Calculated properties

At the r2SCAN+rVV10//rev-vdW-DF2 level, the (110) face of Mo3Al in #223 (outer planes as cut: Mo2/Mo2/Al2/Mo2 at depths of 0.0/0.9/1.8/2.6 Å) (remark: not checked against measurements) shows a work function of 4.58 eV.
According to rev-vdW-DF2, the (110) face of Al3Sc in #221 (outer planes as cut: Al2/AlSc/Al2/AlSc at depths of 0.0/1.4/2.9/4.3 Å) (remark: not checked against measurements) has a work function of 4.21 eV.
At the r2SCAN+rVV10 level, bare Mo(110) shows a work function of 4.74 eV.
According to r2SCAN+rVV10 on rescaled PBEsol geometries, the (5 -1 1) surface plane of NiAl in #221 (unreconstructed, vicinal to Al-ended (100), second lowest-energy edge termination in PBEsol at midway chemical potentials, whose least coordinated atom is Al with 6 neighbours, stoichiometric) (remark: not checked against measurements) has a work function of 4.02 eV.
At the rev-vdW-DF2 level, the (211) face of Rh in #225 (remark: not checked against measurements) shows a work function of 5.14 eV. In experiments on Rh (Fm-3m), the work function is 4.58 eV (outgassed surface, thermionic emission).
At the LDA on rescaled PBEsol geometries level, the (30-32) surface of Ru in P63/mmc (unreconstructed, terrace ending in a close pair of planes, vicinal to (10-11), second lowest-energy edge termination in PBEsol, whose least coordinated atom is Ru with 6 neighbours) (remark: not checked against measurements) shows a work function of 5.00 eV. Measurements on Ru (hcp, P63/mmc) find a work function of 4.71 eV (298 K).
At the rev-vdW-DF2 level, the (101) face of Rh2Si in #62 (outer planes as cut: Rh/Si/Rh/Rh at depths of 0.0/0.2/0.6/1.4 Å, axes: 5.5 × 3.9 × 7.4 Å) (remark: not checked against measurements) shows a work function of 4.70 eV.
According to r2SCAN+rVV10//rev-vdW-DF2, the (111) face of Ni2Si in #62 (outer planes as cut: Si/Si/Ni/Ni at depths of 0.0/0.2/0.8/0.9 Å, axes: 5.0 × 3.7 × 7.0 Å) (remark: not checked against measurements) has a work function of 5.01 eV. In experiments on Ni2Si (Pnma), the work function is 4.94 eV.
At the RPBE level, Ag-substituted Co(0001) with 25% Ag in the first atomic layer (remark: the added element's arrangement is assumed) shows a work function of 4.64 eV.
At the LDA on rescaled PBEsol geometries level, the (5 4 -1) surface plane of W in #229 (miscut from (110), without reconstruction) (remark: not checked against measurements) shows a work function of 4.88 eV.
According to optB88-vdW//rev-vdW-DF2, the (01-11) face of Ni2Al3 in #164 (outer planes as cut: Al/Ni/Al/Ni at depths of 0.0/0.4/0.9/1.4 Å, axes: 4.0 × 4.0 × 4.9 Å) (remark: not checked against measurements) has a work function of 4.52 eV.
At the r2SCAN level, (111) cleavage through a layer of substitutional In on Al sites in Al in #225 (indium sheet concentration 3.63/nm², equivalent to 1 in every 4 primitive planar cells, neutral supercell, split at an interlayer distance of 2.30 Å and then relaxed, In on the exposed face) shows a work function (of the face with In) of 4.02 eV.
At the optB88-vdW//rev-vdW-DF2 level, the (10-12) face of NbSi2 in #181 (outer planes as cut: NbSi/Si/Si/Si at depths of 0.0/0.4/0.8/0.9 Å) (remark: not checked against measurements; the surface reconstructs far from this termination) shows a work function of 4.21 eV. In the lab, NbSi2 (P6222) shows a work function of 4.2 eV.
At the optB88-vdW//rev-vdW-DF2 level, the (111) surface of NiSi2 in Fm-3m (outer planes as cut: Si/Ni/Si/Si at depths of 0.0/0.8/1.6/3.1 Å) (remark: not checked against measurements) shows a work function of 4.78 eV. Experiment gives NiSi2 (Fm-3m) a work function of 5.03 eV.
At the RPBE//rev-vdW-DF2 level, the (10-12) face of VSi2 in #180 (outer planes as cut: V/VSi/Si/Si2 at depths of 0.0/0.4/0.8/1.2 Å) (remark: not checked against measurements) shows a work function of 3.93 eV. Experiment gives VSi2 (P6222) a work function of 3.2 eV (298 K).
According to LDA on rescaled PBEsol geometries, the (6 -1 1) surface plane of RuAl in #221 (unreconstructed, vicinal to Al-ended (100), third lowest-energy edge termination in PBEsol at midway chemical potentials, whose least coordinated atom is Al with 7 neighbours, with 1 fewer Al atom per period than the crystal and its terraces would have) (remark: not checked against measurements) has a work function of 3.99 eV.
At the optB88-vdW//rev-vdW-DF2 level, the (112) face of MoSi2 in #139 (outer planes as cut: Si/Mo/Si/Si at depths of 0.0/0.6/1.3/2.0 Å, axes: 3.2 × 3.2 × 7.9 Å) (remark: not checked against measurements) shows a work function of 4.95 eV. Measurements on MoSi2 (I4/mmm) find a work function of 4.73 eV.
According to RPBE on rescaled PBEsol geometries, the (221) face of Cu in #225 (miscut from (111), without reconstruction) (remark: not checked against measurements) has a work function of 4.32 eV. As measured, Cu (Fm-3m) has a work function of 4.5 eV (photoelectric).
According to r2SCAN+rVV10//rev-vdW-DF2, the (001) face of CuAl2 in #140 (outer planes as cut: Cu2/Al4/Cu2/Al4 at depths of 0.0/1.2/2.4/3.7 Å, axes: 6.0 × 6.0 × 4.9 Å) (remark: not checked against measurements) has a work function of 4.35 eV.
At the RPBE//rev-vdW-DF2 level, the (101) surface of TiSi in Pnma (outer planes as cut: Ti/TiSi/Si/Si at depths of 0.0/1.0/1.4/2.2 Å, axes: 6.5 × 3.6 × 5.0 Å) (remark: not checked against measurements) shows a work function of 2.95 eV.
According to PBEsol, the (243) face of Ir in #225 (miscut from (111), without reconstruction) (remark: not checked against measurements) has a work function of 5.29 eV. In the lab, Ir (fcc, Fm-3m) shows a work function of 5.27 eV (298 K).
At the r2SCAN+rVV10 level, a 2-ML-thick Mo film grown pseudomorphically on Ta(110) (remark: the added element's arrangement is assumed) shows a work function of 4.53 eV.
According to rev-vdW-DF2, the (011) surface of RhSi in Pnma (outer planes as cut: Si2/Si2/Rh2/Rh2 at depths of 0.0/1.1/1.8/2.1 Å, axes: 5.6 × 3.1 × 6.4 Å) (remark: not checked against measurements) has a work function of 4.60 eV.
According to RPBE on rescaled PBEsol geometries, the (331) face of TiN in #225 (unreconstructed, vicinal to N-terminated (111), second most stable step-edge termination (PBEsol, mid-range chemical potentials), lowest-coordinated atom 2-fold N, excess of 0.33 N atoms per period relative to bulk plus terraces) (remark: not checked against measurements) has a work function of 7.26 eV. In the lab, TiN (Fm-3m) shows a work function of 4.7 eV.
According to r2SCAN+rVV10//rev-vdW-DF2, the (211) surface of Mo3Si in Pm-3n (outer planes as cut: Mo2Si2/Mo2/Mo2/Mo2Si2 at depths of 0.0/0.5/1.5/2.0 Å) (remark: not checked against measurements) has a work function of 4.20 eV.
At the rev-vdW-DF2 level, the (301) surface of CoSi in P213 (outer planes as cut: Co/Si/Si/Si2 at depths of 0.0/0.3/0.4/0.6 Å) (remark: not checked against measurements) shows a work function of 4.78 eV. When CoSi (P213) is measured, the work function is 4.87 eV (polycrystal).
At the PBEsol level, the (132) face of CoSi2 (fluorite structure, unreconstructed, vicinal to (111), terraces terminated by a complete Si-Co-Si trilayer, most stable edge termination in PBEsol at mid-range chemical potentials, lowest-coordinated atom 5-fold Si, Si excess of 1 per period relative to bulk plus terraces) (remark: not checked against measurements) shows a work function of 4.94 eV.
According to RPBE//rev-vdW-DF2, the (100) face of PdAl in #198 (outer planes as cut: AlPd/AlPd/Pd/Al at depths of 0.0/1.0/2.4/2.5 Å) (remark: not checked against measurements) has a work function of 4.21 eV.
According to rev-vdW-DF2, the (100) face of NiSi in #62 (outer planes as cut: Ni/Ni/Si/Si at depths of 0.0/0.1/1.0/1.7 Å, axes: 5.2 × 3.4 × 5.6 Å) (remark: not checked against measurements) has a work function of 4.98 eV. When NiSi (Pnma) is measured, the work function is 4.82 eV.
According to RPBE//rev-vdW-DF2, the (201) face of HfSi in #62 (outer planes as cut: Hf/Hf/HfSi/Si at depths of 0.0/0.1/0.7/1.4 Å, axes: 6.9 × 3.8 × 5.2 Å) (remark: not checked against measurements) has a work function of 3.31 eV.
According to RPBE//rev-vdW-DF2, the (131) face of TiSi2 in #70 (outer planes as cut: TiSi2/TiSi2/TiSi2/TiSi2 at depths of 0.0/0.6/2.3/2.9 Å, axes: 4.8 × 8.3 × 8.5 Å) (remark: not checked against measurements) has a work function of 4.04 eV. As measured, TiSi2 (Fddd) has a work function of 4 eV.
At the r2SCAN+rVV10//rev-vdW-DF2 level, the (100) face of CuAl in #12 (outer planes as cut: Cu/Cu/Al/Al at depths of 0.0/0.2/1.0/1.3 Å, axes: 12.1 × 4.1 × 6.9 Å) (remark: not checked against measurements) shows a work function of 4.23 eV.